Calculations on PtBi3 (space group P21/m) with r2SCAN+rVV10 yield an electron occupation of the 5d subshell per platinum atom of 9.0, a centroid of the occupied Pt 5d PDOS (EF = 0) of -3.54 eV, an electron occupation of the 6s subshell per bismuth atom of 1.9, a centroid of the occupied Bi 6s PDOS (EF = 0) of -10.91 eV, an electron occupation of the 6p subshell per bismuth atom of 3.1 and a centroid of the occupied Bi 6p PDOS (EF = 0) of -3.04 eV.